Simulation summary

- Bi₂LaLi₃ (P3̄m1), share: 50: HSE06 with 50% exact exchange E_g (HSE06, α = 50%) 0.71 eV